Crystal; Space group; Theory; Remark; Energy of mixing from Sn3GeO8 and Ta3GeO8 in the I-42m structure [meV/atom]
GeO8Sn2Ta; No. 121; MACE-MPA-0 (machine-learned potential); doubtful: the cell and its end members may not have kept one structure; -51.59